Crystal  Symmetry  Method  Total magnetic moment per atom [μB per atom]
MnO$_{3}$Zr  R$\bar{3}$, no. 148  HSE06  0.00